Relaxed structures from a DFT study of a free-standing 0.38 nm thick (101) film of W2N (I41/amd); 6 atomic layers, both faces W-terminated and cut 0.94 Å above the next N/W layer

They can include metastable forms, forms that only their symmetry keeps from distorting, and reference structures, such as a clean host or a free molecule. Many lattices were held, and may come from another functional.

A film (2 N and 4 W atoms), relaxed in PBEsol:
6
Lattice="4.2964 0 0 2.1482 4.4786 0 0 0 18" pbc="T T F"
W 2.148 2.646 7.868
N 4.296 0.142 8.259
W 4.296 4.413 8.567
W 4.296 1.789 9.433
N 2.148 1.582 9.741
W 2.148 3.557 10.132

A film (2 N and 4 W atoms), relaxed in r2SCAN:
6
Lattice="4.2964 0 0 2.1482 4.4786 0 0 0 18" pbc="T T F"
W 2.148 2.647 7.861
N 4.296 0.153 8.256
W 4.296 4.416 8.548
W 4.296 1.787 9.452
N 2.148 1.571 9.744
W 2.148 3.556 10.139
